## α-cristobalite SiO2(101) with 4.9 single silanols per nm², band of the O-H stretch of OH bonded to Si (the lower in wavenumber of 2 such; one mode per cell) at the reacting site after the step O-SiMe3* + Si2Cl6 → O-Si(SiCl3)Cl2* + SiMe3Cl (earlier: SiMe3(NMe2) binds at O-H and loses NMe2 as HNMe2; SiCl3 = trichlorosilyl), 1.6 nm² cell
DFT (PBEsol) results
remark: such values missed their lab check in r2SCAN+rVV10; the product may have lower forms
harmonic wavenumber: 3689 cm-1